formula; symmetry; theory; result
Y2SiS; #141; HISS; "C33 178.1 GPa; C44 43.97 GPa; Poisson's ratio ν_H in the Hill approximation 0.205; polycrystalline longitudinal elastic wave velocity v_l 6.080 km/s; transverse elastic wave velocity in the polycrystal 3.702 km/s; Debye characteristic temperature from elastic data 426.9 K"
CaPt3PdB; P6/mmm; DFT-HSE06; "C33 283.7 GPa; C44 44.38 GPa; Poisson's ratio ν_H in the Hill approximation 0.331"
Ti2NiZn5; #139; DFT-PBEsol; "C33 163.8 GPa; C44 103.1 GPa; Poisson's ratio ν_H in the Hill approximation 0.323; polycrystalline longitudinal elastic wave velocity v_l 5.157 km/s; transverse elastic wave velocity in the polycrystal 2.636 km/s; Debye characteristic temperature from elastic data 368.2 K"
V4GeSiN2; P-6m2; DFT-PBEsol; "C33 343.3 GPa; C44 144.1 GPa; Poisson's ratio ν_H in the Hill approximation 0.297; polycrystalline longitudinal elastic wave velocity v_l 7.526 km/s; transverse elastic wave velocity in the polycrystal 4.046 km/s; Debye characteristic temperature from elastic data 602.3 K"
Zr2MnRh; #123; DFT-PBEsol; "C33 300.4 GPa; C44 47.14 GPa; Poisson's ratio ν_H in the Hill approximation 0.340; polycrystalline longitudinal elastic wave velocity v_l 5.506 km/s; transverse elastic wave velocity in the polycrystal 2.711 km/s; Debye characteristic temperature from elastic data 357.4 K"
LaCu6Si2; #123; DFT-HSE06; "C33 178.4 GPa; C44 71.01 GPa; Poisson's ratio ν_H in the Hill approximation 0.282"
ScTi2Fe3; #123; DFT-PBEsol; "C33 332.8 GPa; C44 65.05 GPa; Poisson's ratio ν_H in the Hill approximation 0.294; polycrystalline longitudinal elastic wave velocity v_l 6.651 km/s; transverse elastic wave velocity in the polycrystal 3.594 km/s; Debye characteristic temperature from elastic data 507.4 K"
MgCdHg2S4; #121; DFT-PBEsol; "C33 69.77 GPa; C44 24.50 GPa; Poisson's ratio ν_H in the Hill approximation 0.374; polycrystalline longitudinal elastic wave velocity v_l 3.808 km/s; transverse elastic wave velocity in the polycrystal 1.710 km/s; Debye characteristic temperature from elastic data 197.7 K"
TiTaW2Mo4; #166; DFT-PBEsol; "C33 390.7 GPa; C44 121.9 GPa; Poisson's ratio ν_H in the Hill approximation 0.320"
In4AlN2As3; #160; DFT-PBEsol; "C33 151.1 GPa; C44 23.82 GPa; Poisson's ratio ν_H in the Hill approximation 0.332; calculated Vickers hardness (empirical relation) 4.268 GPa; polycrystalline longitudinal elastic wave velocity v_l 4.438 km/s; transverse elastic wave velocity in the polycrystal 2.224 km/s"
Ti2InAl; P4/mmm; DFT-PBEsol; "C33 181.5 GPa; C44 93.94 GPa; Poisson's ratio ν_H in the Hill approximation 0.267; polycrystalline longitudinal elastic wave velocity v_l 5.867 km/s; transverse elastic wave velocity in the polycrystal 3.307 km/s; Debye characteristic temperature from elastic data 425.3 K"
Ca3Cu7Mg2; #166; DFT-PBEsol; "C33 119.8 GPa; C44 23.78 GPa; maximum zone-centre phonon frequency ω_max of the modelled cell 281.8 1/cm; Poisson's ratio ν_H in the Hill approximation 0.341; polycrystalline longitudinal elastic wave velocity v_l 4.472 km/s; transverse elastic wave velocity in the polycrystal 2.195 km/s"
Ta4VGe3; I4/mcm; DFT-PBEsol; "C33 370.2 GPa; C44 91.12 GPa; Poisson's ratio ν_H in the Hill approximation 0.276; polycrystalline longitudinal elastic wave velocity v_l 5.215 km/s; transverse elastic wave velocity in the polycrystal 2.902 km/s; Debye characteristic temperature from elastic data 385.2 K"
HfTi2V2N5; I4/mmm; DFT-PBEsol; "C33 600.1 GPa; C44 137.5 GPa; Poisson's ratio ν_H in the Hill approximation 0.250; polycrystalline longitudinal elastic wave velocity v_l 8.291 km/s; transverse elastic wave velocity in the polycrystal 4.786 km/s; Debye characteristic temperature from elastic data 746.9 K"
ordered YGa1.5Al1.5; #166; DFT-PBEsol; "C33 140.6 GPa; C44 61.31 GPa; Poisson's ratio ν_H in the Hill approximation 0.256; polycrystalline longitudinal elastic wave velocity v_l 5.065 km/s; transverse elastic wave velocity in the polycrystal 2.900 km/s; Debye characteristic temperature from elastic data 360.6 K"
Pd4Au4Bi; #139; DFT-PBEsol; "C33 191.8 GPa; C44 44.42 GPa; Poisson's ratio ν_H in the Hill approximation 0.404; polycrystalline longitudinal elastic wave velocity v_l 3.665 km/s; transverse elastic wave velocity in the polycrystal 1.470 km/s; Debye characteristic temperature from elastic data 194.1 K"
CaAuBi2; #139; DFT-r2SCAN; "C33 57.80 GPa; C44 7.05 GPa; Poisson's ratio ν_H in the Hill approximation 0.389; polycrystalline longitudinal elastic wave velocity v_l 2.542 km/s; transverse elastic wave velocity in the polycrystal 1.082 km/s; Debye characteristic temperature from elastic data 121.5 K"
Y3Ir2In4; #174; DFT-PBEsol; "C33 109.5 GPa; C44 62.51 GPa; Poisson's ratio ν_H in the Hill approximation 0.319"
CoPtGe4; #166; DFT-PBEsol; "C33 186.9 GPa; C44 34.06 GPa; Poisson's ratio ν_H in the Hill approximation 0.383; polycrystalline longitudinal elastic wave velocity v_l 4.445 km/s; transverse elastic wave velocity in the polycrystal 1.934 km/s; Debye characteristic temperature from elastic data 257.0 K"
AgO; P42/mmc; DFT-r2SCAN; "C33 225.5 GPa; C44 3.38 GPa; Poisson's ratio ν_H in the Hill approximation 0.467"
Ti4CuGa5; #83; DFT-PBEsol; "C33 185.1 GPa; C44 96.78 GPa; Poisson's ratio ν_H in the Hill approximation 0.268; polycrystalline longitudinal elastic wave velocity v_l 5.719 km/s; transverse elastic wave velocity in the polycrystal 3.219 km/s; Debye characteristic temperature from elastic data 434.4 K"
TaV2Fe3; #123; DFT-PBEsol; "C33 427.5 GPa; C44 89.99 GPa; Poisson's ratio ν_H in the Hill approximation 0.324; polycrystalline longitudinal elastic wave velocity v_l 6.171 km/s; transverse elastic wave velocity in the polycrystal 3.151 km/s; Debye characteristic temperature from elastic data 457.8 K"
YScZnIn; #131; DFT-r2SCAN; "C33 88.70 GPa; C44 59.49 GPa; Poisson's ratio ν_H in the Hill approximation 0.276; polycrystalline longitudinal elastic wave velocity v_l 4.511 km/s; transverse elastic wave velocity in the polycrystal 2.510 km/s; Debye characteristic temperature from elastic data 293.8 K"
ZrCrB; #129; DFT-PBEsol; "C33 335.0 GPa; C44 150.6 GPa; Poisson's ratio ν_H in the Hill approximation 0.293"